[r2SCAN] reduced-density amorphous InGaZnO4 (ρ = 5.53 g cm⁻³), O atom (bonded to 1 Ga and 2 Zn; to 2 Ga and 2 Zn without the defect; 3.28 Å from the defect) at interstitial H (charge +1; as a hydroxyl; nearest metals Zn at 2.5 Å, Zn at 2.5 Å, In at 2.8 Å, Zn at 3.4 Å and In at 3.5 Å) (remark: such values missed their lab check; a learned potential made the glass): electric quadrupole coupling constant C_Q of the O-17 nucleus = 3.28 MHz, electric field gradient asymmetry parameter = 0.77